Simulation summary

Formula & Symmetry & Case & Method & Remark & Apparent carrier conc. n$_{Hall}$ at 295 K (from magnitude of avg. R$_H$) [×10²² cm⁻³] & Hall mobility μ$_H$ at 295 K per nanometer of mean free path [cm² V⁻¹ s⁻¹] \\
\hline
LuNiPb & P-62m & r2SCAN structure & HSE06 + Boltzmann transport with a constant mean free path & the same calculation in r2SCAN missed its lab check; so anisotropic that a polycrystal's value can lie far from the mean & 0.515 & 5.22 \\
Au1 Zr2 & I4/mmm, tetragonal & DFT-r2SCAN optimised crystal structure & HSE06 + Boltzmann transport with a constant mean free path & the same calculation in r2SCAN missed its lab check; the lattice has imaginary phonons at 295 K in one or more functionals & 1.14 & 2.63 \\
Rh1 Ta1 Te4 & Pmn2$_1$, orthorhombic & r²SCAN geometry, a < b < c setting & PBEsol + Boltzmann transport with a constant mean free path & the same calculation in r2SCAN missed its lab check; without dispersion, so weakly bound layers or chains may lie too far apart; so anisotropic that a polycrystal's value can lie far from the mean & 0.200 & 2.15 \\
LiGa & Fd-3m & r2SCAN structure & HSE06 + Boltzmann transport with a constant mean free path & the same calculation in r2SCAN missed its lab check; may not be converged & 0.297 & 2.48 \\
tetragonal SnP & - & DFT-r2SCAN optimised crystal structure & r2SCAN + Boltzmann transport with a constant mean free path & this method missed its lab check; so anisotropic that a polycrystal's value can lie far from the mean & 2.14 & 2.31 \\
Mo1 Si1 Zr1 & Pnma, orthorhombic & structure optimized with r2SCAN, axes chosen so that c > a > b & PBEsol + Boltzmann transport with a constant mean free path & the same calculation in r2SCAN missed its lab check & 2.86 & 1.08 \\
B4 Rh5 & P6$_3$/mmc, hexagonal & DFT-r2SCAN optimised crystal structure & r2SCAN + Boltzmann transport with a constant mean free path & this method missed its lab check & 2.41 & 1.65 \\
Ni2 Sc1 Si2 & I4/mmm, tetragonal & DFT-r2SCAN optimised crystal structure & LAK + Boltzmann transport with a constant mean free path & the same calculation in r2SCAN missed its lab check & 10.5 & 0.651 \\